DFT results

When an atomically thin sheet of ordered Sb2Se2.5S0.5 is calculated with LDA, the mean electron mass is 0.14 m_e.
When neutral V_Sc in ScIr2NiB [No. 123] (30-atom host supercell) is calculated with r2SCAN, the mean outward shift of the defect site's first shell of neighbours is 0.011 Å and the largest shift of a host atom is 0.041 Å.
We ran BEEF-vdW on the NiWP2(10-10) surface [No. 194] (14.4 Å thick film) and found that its density of states within about 0.2 eV of the Fermi level is 0.446 states/eV per atom.
When the UCu2P2(11-20) surface [No. 164] (7.7 Å thick film) is calculated with PBEsol+D3(BJ)-ATM, the net moment is 0.40 μB/atom.
We ran PBEsol on the HfWN(11-20) surface [No. 156] (6.2 Å thick film) and found that its work function is 3.44 eV.
We ran r2SCAN on the Pb4SnS5(110) surface [No. 87] (6.6 Å thick film) and found that its electron affinity is 3.10 eV.
When Al_Fe in FeAuZn [No. 129] (1/8 substitution) is calculated with r2SCAN, the substitution energy is -0.56 eV.
When P substituting for Te (next to 5 La and 1 Te) in La3NTe3 [C2/m] (5.56% P) is calculated with revM11, the calculated widest gap near the Fermi level is 5.772 eV, the calculated gap between filled and empty levels is 5.772 eV, the net spin moment of the cell is 1 μB and the largest spin moment on one atom is 0.241 μB.